Within HSE06 on r2SCAN+rVV10 geometries, a freestanding ZrO2 membrane with (112) faces and 8 cation layers, derived from the tetragonal P42/nmc polymorph (indexing cell 3.6 × 3.6 × 5.2 Å, biaxial strain: -3%, adsorbates: none) (remark: not checked against measurements; it may have no barrier to the lower form; only metastable) is found to have a surface energy (mean of both faces, relative to the equally strained crystal) of 1.50 J m-2, a total energy referenced to the zero-strain bulk monoclinic phase (space group P21/c) of 558.1 meV per cation and a magnitude of the vacuum-level offset between the two faces of 0.00 eV.